Simulation summary

We ran r2SCAN meta-GGA on the Ge–Si complex (Ge_Si–Si_C) in 4H-CSi (on the hexagonal site of Si and the quasi-cubic site of C, net spin 1 μB at charge +1 and 0 μB at charge 0) (remark: the same atoms are lower as another defect; such values missed their lab check) and found that its emission linewidth at 0 K for electron capture by the +1 charge state is 0.36 eV.
When a C atom (in C4F5; bonded to 2 C and F; C-C 1.35 to 1.43 Å, C-F 1.37 Å) of reacted hexafluorobutadiene (split into F (on Hf) and C4F5 (on O)) on hydroxylated monoclinic HfO₂(1̄11) slab carrying 2.3 terminal OH groups, 2.3 bridging OH groups and 2.3 H₂O molecules per square nanometer of surface (coverage 0.76 per nm²) is calculated with HSE06 ΔSCF on r2SCAN+rVV10 geometries (remark: its lab check passed, but had no case like this; other products may be lower), the C 1s core ionization energy (relative to the vacuum level of the surface with no adsorbate, calibrated using one experimental peak) is 291.51 eV.
We ran r2SCAN+rVV10 on the band of the C-C stretch of CH bonded to two C and Ru (mixed with the skeletal bend at Ru bonded to two C and 9 Ru; the 2nd highest in wavenumber of 3 such; one mode per cell) at the reacting site before the step C5H5* → C5H4* + H* (earlier: Cp is adsorbed alone) on bare Ru(0001) (1.0 nm² cell) (remark: not checked against measurements) and found that its out-of-plane IR intensity per cell is 1.6 km/mol.
We ran r2SCAN+rVV10 on a 6-atom Mn cluster on bare GaAs(110) (unreacted with the surface) (remark: this method missed its lab check; a larger cell may hold a lower, longer shape; rests on an intact structure that is metastable against reacting with the surface; its magnetic state differs between methods; the flat form isn't level) and found that its heaped or upright minus flat-lying energy difference is 0.15 eV.
We ran HSE06-D3(BJ)//r2SCAN+rVV10 on the reaction CH3* + H* → CH4(g) (recombinative desorption) at the two atoms of the upper terrace's last dimer (Si-CH3 and Si-H) on (001)-oriented silicon with an otherwise bare 2×1 surface and rebonded SB step edges (4.73 nm² cell) (remark: r2SCAN+rVV10 missed its lab check on barriers; the steps were kept buckled, though a level form with spins is lower in some methods) and found that its activation energy Ea is 2.83 eV and its reverse activation energy from the adsorbed products is 1.18 eV.
We ran ωB97M-V//r2SCAN+rVV10 on the ligand transfer O* + WOF4 → O-WOF3* + F*, which hands F to a top Mg atom (originally bonded to 5 O) on bare MgO(100) (1.41 nm² cell) (remark: not checked against measurements; a higher saddle may lie on the way; the saddle may be that of another motion) and found that its ΔE‡ relative to the adsorbed state is 2.50 eV, its transition-state energy relative to the separated reactants is -0.33 eV and its backward reaction barrier is 0.05 eV.
When an O atom (bonded to 1 Ga and 2 Zn; 3.13 Å from the defect) at interstitial H (charge -1; as H on metal; nearest metals Zn at 1.6 Å, Zn at 1.7 Å, Zn at 2.8 Å, Zn at 3.1 Å and Zn at 3.2 Å) in gallium zinc oxide (amorphous, 1 Ga per 5 Zn) is calculated with LAK on r2SCAN geometries (remark: such values missed their lab check; a learned potential made the glass; usually not the lowest form at this charge; includes a lasting rearrangement of the glass; the sign means little, as η is near 1), the oxygen-17 quadrupolar coupling C_Q is -4.25 MHz.
We ran PBE0-D3(BJ)//ωB97X-D3(BJ) on the gas-phase protolysis Pt(MeCp)(CH3)3 + CH3SH → Pt(CH3S)(CH3)3 + MeCpH (MeCpH: 1-methylcyclopentadiene) (remark: the same calculation in ωB97M-V missed its lab check on activation energies; the saddle lies below the separated products; part of the path wasn't followed, so the barrier may be higher) and found that its ΔH‡(298 K) relative to separated reactants on the singlet surface is 20.4 kJ/mol.
We ran HSE06 hybrid DFT on the W–vacancy complex (W_Hf–V_Zr) in HfO₄Zr (No. 7) (polar orthorhombic phase, Hf and Zr in alternate (001) planes, charge -3, spin 1/2, about C1 symmetry, nucleus: W with 7 O at 1.77 to 2.50 Å, part of the defect and with the most spin) (remark: transition-metal guests' couplings missed their lab check; much of the isotropic part may be the PAW potential's error; the PAW potential made test molecules' isotropic parts too large; the orbital term is left out, and may be large; the isotropic part lacks core polarization; in a test radical the isotropic part was over 25% off the all-electron value) and found that its ¹⁸³W isotropic hyperfine coupling constant is -162 MHz.
We ran TASK on a regular Si atom (as a self-trapping site) near the interface of HfO2/SiO2 on Si0.75Ge0.25(001) strained to Si (2.4 Å into the amorphous SiO2 from interface 1, the upper (001) face of Si0.75Ge0.25 against SiO2, at a site bonded to 4 O) (remark: one site in one model; shallow levels aren't counted) and found that its charge state stable throughout the band gap of Si₀.₇₅Ge₀.₂₅ is 0.00 e.
We ran HSE06-D3(BJ) on r2SCAN+rVV10 geometries on one F atom on free-standing monolayer h-BN with a six-atom hole (one ring) (at the transition state for passing through) (remark: the top is no saddle, but the path's highest minimum) and found that its total magnetization is 1 μB and its calculated Γ-point band gap (66-atom sheet supercell) is 0.46 eV.
We ran G0W0@ωB97X-D3(BJ)//ωB97X-D3(BJ) on gaseous V(vinyl)Cl3 (name: trichloro(vinyl)vanadium) (remark: not checked against measurements) and found that its ionization energy of occupied level 13, counted from the highest, degenerate levels grouped is 15.0 eV, its ionization energy of occupied level 14, counted from the highest, degenerate levels grouped is 16.4 eV, its ionization energy of occupied level 15, counted from the highest, degenerate levels grouped is 19.5 eV, its ionization energy of occupied level 16, counted from the highest, degenerate levels grouped is 24.8 eV and its ionization energy of occupied level 17, counted from the highest, degenerate levels grouped is 24.9 eV.
When an O atom (bonded to 3 Ga; 2.85 Å from the defect) at an O vacancy (charge 0; the missing O was bonded to 3 Ga; nearest metals Ga at 1.4 Å, Ga at 1.6 Å, Ga at 2.0 Å, Ga at 2.8 Å and Zn at 3.1 Å) in gallium zinc oxide (amorphous, 5 Ga per 1 Zn) is calculated with HSE06 on r2SCAN geometries (remark: such values missed their lab check; a learned potential made the glass), the oxygen-17 quadrupolar coupling C_Q is 3.91 MHz.
We ran r2SCAN+rVV10//rev-vdW-DF2 on the reaction TiI4* → TiI3* + I* on Al-terminated γ-TiAl(110) precovered with 8.8 H per nm² (1.37 nm² cell) (remark: the same calculation in rev-vdW-DF2 missed its lab check on clean surfaces' barriers; the energy of spin polarization is rev-vdW-DF2's; the slab's lower magnetic state isn't used; it binds differently on the clean surface; DFT didn't follow the whole path; the clean surface's value is doubtful) and found that its coverage-induced shift of the transition-state energy from its clean-surface value, both relative to the gas phase is -1.61 eV.
We ran rev-vdW-DF2 on adsorbed CH₃ on the Si-terminated CoSi₂(111) slab with a preadsorbed iPr-amd coverage of 1.3 nm⁻² (1.49 nm² cell, iPr-amd: N,N'-diisopropylacetamidinate) (remark: this method missed its lab check on clean surfaces) and found that its E_ads (negative if bound) is -2.25 eV.
We ran LAK on r2SCAN geometries on C-doped cubic BN (F-43m) with 1.56% of the B sites substituted (1.3×10²¹ cm⁻³) (periodic array of neutral dopants, at the undoped r2SCAN lattice, site symmetry 3m, no spin-orbit coupling) (remark: not checked against measurements) and found that its mean energy of the minority-spin C p level in the conduction band (above the valence band edge) is 5.62 eV, its bottom of the minority-spin C p level in the conduction band (above the valence band edge) is 5.47 eV, its top of the minority-spin C p level in the conduction band (above the valence band edge) is 5.76 eV, its filling of the minority-spin C p level in the conduction band is 0.0 % and its share on C of the minority-spin C p level in the conduction band is 38 %.
When Y migration by the vacancy mechanism in Ti5Si3 (P63/mcm) (on Ti's site, paired with a vacancy of Ti) is calculated with r2SCAN meta-GGA, the transition-state yttrium magnetic moment is 0.01 μB, the relaxation volume ΔV_rel at the transition state is 14.3 Å³, the nearest yttrium-silicon distance at the transition state is 2.70 angstrom and the nearest yttrium-titanium distance at the transition state is 3.10 angstrom.
We ran HSE06 on r2SCAN geometries on InSb (F-43m) at a substitutional Zn doping level of 9.0×10²⁰ cm⁻³ (In-site dopant fraction x = 6.25%) (periodic array of neutral dopants, at the undoped r2SCAN+rVV10 lattice, no spin-orbit coupling) (remark: not checked against measurements) and found that its depth of EF below the valence-band edge for rigid undoped-host bands with the same hole count is 0.313 eV and its g(EF) of the undoped host in the rigid-band model at equal hole concentration is 4.7e+21 per eV per cm³.
When the reaction ScCp2Cl* → ScCp2* + Cl* on Al/Sc-terminated Al3Sc(111) precovered with 3.4 CH3CH(CH2)CH3 per nm² (2.03 nm² cell) is calculated with r2SCAN+rVV10//rev-vdW-DF2 (remark: the same calculation in rev-vdW-DF2 missed its lab check on clean surfaces' barriers; the barrier may be too high, as the path starts above the reactants' lowest state; it binds differently on the clean surface), the coverage-induced shift of the transition-state energy from its clean-surface value, both relative to the gas phase is 2.10 eV.
When a bilayer of α-In2Se3-type In2S3 (fourfold side down) on α-In2Se3-type In2S3 (fourfold side up) in AcBbA AbBcA stacking (under a vertical pressure of 4 GPa, sites lettered from the bottom, anions in capitals) is calculated with rev-vdW-DF2 (remark: not checked against measurements; a layer's own planes slip at some shifts, so it may keep its form only by symmetry), the energy (enthalpy) relative to AcBbA BcCaB stacking is 329.03 meV per unit cell and the van der Waals gap (distance between facing atomic planes) is 3.246 angstrom.
We ran r2SCAN on r2SCAN+rVV10 geometries on a free-standing (-111) film of 6 cation layers cut from monoclinic (P21/c) Hf0.5Zr0.5O2 (Hf and Zr in alternate planes, bare, doped with 1 Y for Hf and 1 interstitial H per 44 Å² cell, dopants in the outermost cation layer) (remark: the same calculation in r2SCAN+rVV10 missed its lab check) and found that its E_seg (vs. film center, negative = favorable) is -1.727 eV per Y.
When an In atom (bonded to 5 O; 3.95 Å from the defect) at interstitial H (charge +1; as a hydroxyl; nearest metals Ga at 2.3 Å, Ga at 2.5 Å, In at 2.5 Å, Ga at 2.6 Å and Ga at 3.0 Å) in indium gallium oxide (amorphous, 1 In per 5 Ga) is calculated with r2SCAN meta-GGA (remark: not checked against measurements; a learned potential made the glass; without the cell's charged background, about 0.2 eV higher per unit of positive charge; with the core hole its sign may differ), the initial-state In 1s core-level shift (CLS) from the mean In binding energy in the defect-free film is -0.17 eV and the In 1s binding energy shift in the initial-state approximation, relative to the same atom without the defect is -0.05 eV.
When the TS of the protolysis TaBr₄Cl(g) + HCl(g) → TaBr₃Cl₂(g) + HBr(g) (singlet path) is calculated with ωB97X-D3(BJ), the forming H–Br bond length is 1.66 angstrom and the Mayer bond order between the bond-forming H and Br atoms is 0.50.
When the aqueous cleavage of the Si-Ge bond of SiH2(GeH3)-GeH3 (a cluster model of SiGe) by HF (1 further explicit water, etchant at 1 mol/L, associative path) is calculated with ωB97M-V/SMD//B3LYP-D4 (remark: this method missed its lab check; a structure keeps a stray imaginary mode), the ΔG(separated reactants → product complex) at 25 °C is -49.2 kJ/mol.
We ran PBE0-D3(BJ)/SMD//B3LYP-D4 with no outer waters on the aqueous conversion of [Mo(C6H4O2)(OH)2(H2O)2] (distorted octahedral, triplet, ligand bound by 2 phenolic O) to [MoO(C6H4O2)(H2O)3] (octahedral, singlet, ligand bound by 2 phenolic O) (balanced by liquid water; ligand, in any protonation state: catecholate) (remark: not checked against measurements) and found that its standard Gibbs energy change at 25 °C is 31.2 kJ/mol.
When an O atom (of a hydroxyl; neighbours Ga at 1.91 Å (which has 5 O), Zn at 2.15 Å (4 O); H at 0.977 Å; 0.98 Å from the defect) at interstitial H (charge -1; as a hydroxyl; nearest metals Ga at 2.4 Å, In at 2.5 Å, Ga at 2.7 Å, Zn at 2.7 Å and In at 2.7 Å) in amorphous 2:1:1 indium-gallium-zinc oxide is calculated with HSE06 ΔSCF on r2SCAN geometries (remark: a learned potential made the glass; metals trap two of the electrons, and in HSE06 such forms are almost never as stable as charge +1; includes a lasting rearrangement of the glass; without the cell's charged background, about 0.2 eV higher per unit of positive charge), the O 1s core-level binding energy shift relative to the O average in the defect-free film is 0.57 eV.
We ran HSE06 on r2SCAN geometries on a Zn atom (bonded to 5 O at 2.00 to 2.17 Å) in amorphous 5:1:3 indium-gallium-zinc oxide (defect-free, quenched sample 6) (remark: such values missed their lab check; a learned potential made the glass) and found that its C_Q(⁶⁷Zn) is -11.4 MHz.
When the gas-phase ion-pair formation e⁻ + Mg(OH)(hfac) → Mg(OH)⁺ + hfac⁻ + e⁻ (hfac: hexafluoroacetylacetonato) is calculated with PBE0-D3(BJ)//ωB97X-D3(BJ) (remark: not checked against measurements), the thermochemical threshold Eth(0 K) is 8.79 eV.
When an O atom (bonded to 1 In and 3 Zn; 2.89 Å from the defect) at interstitial H (charge -1; as a hydroxyl; nearest metals Zn at 2.2 Å, Zn at 2.2 Å, Zn at 2.6 Å, In at 2.7 Å and In at 2.9 Å) in indium zinc oxide (amorphous, 1 In per 2 Zn) is calculated with LAK on r2SCAN geometries (remark: such values missed their lab check; a learned potential made the glass; it may ionize in a larger cell; metals trap two of the electrons, and in HSE06 such forms are almost never as stable as charge +1), the oxygen-17 quadrupolar coupling C_Q is -2.23 MHz.
When the splitting of SiICH₃* into CH₃* and SiI* on the silicon-terminated (021) face of ZrSi₂ (c the shortest axis, b the longest) is calculated with harmonic transition-state theory on rev-vdW-DF2 (remark: this method missed its lab check on barriers), the log10(kf/s⁻¹) at 200 °C is -1.7, the log10(kf/s⁻¹) at 300 °C is 0.8, the log10(kf/s⁻¹) at 400 °C is 2.5 and the 300 °C reverse rate constant per site at unit coverages, log10(k/s⁻¹) is -4.1.
We ran ωB97X-D3(BJ) on NiCl₂ + SiHCl₃ → NiH(SiCl₃)Cl₂ (gas phase, oxidative addition) (remark: a species has a lower, rearranged form; a species has a lower isomer; a species is a high-lying quintet, not what would really form) and found that its Si···H separation in the product after cleavage of this bond is 3.70 angstrom, its MBO of the broken Si–H bond in the product is 0.00, its d(Ni–Si) of the new bond in the product is 2.82 angstrom, its Mayer bond order between the newly bonded Ni and Si atoms in the product is 0.28, its d(Ni–H) of the new bond in the product is 1.68 angstrom and its Mayer bond order between the newly bonded Ni and H atoms in the product is 0.57.
When an O vacancy near the o-Hf₀.₅Zr₀.₅O₂(100)/a-SiO₂ interface (5.9 Å into the orthorhombic Hf0.5Zr0.5O2 from interface 1, total charge +2, reaction: H in the O vacancy + H on a nearby anion → the vacancy + H2) is calculated with r2SCAN meta-GGA (remark: one path at one site in one model; the reactants have a lower arrangement; only H's modes are counted; not checked against measurements), the ZPE correction to Ea,fwd with ordinary hydrogen (protium) is -0.091 eV, the ΔE_ZPE‡ (forward, D) is -0.064 eV, the ΔZPE of the reverse barrier with hydrogen is -0.058 eV, the ΔZPE of the reverse barrier with deuterium is -0.041 eV, the change in reaction energy due to zero-point energy, for hydrogen is -0.033 eV and the zero-point energy contribution to ΔE of reaction, with deuterium is -0.024 eV.